DFT results

| formula | symmetry | case | theory | theoretical energy gap between occupied and unoccupied states [eV] |
|---|---|---|---|---|
| Na2Cu4S3 (sodium copper sulfide) | C2/m | arsenic-for-sulfur substitution (site 1 of 3), doped with 8.33% arsenic | r2SCAN | 0.000 |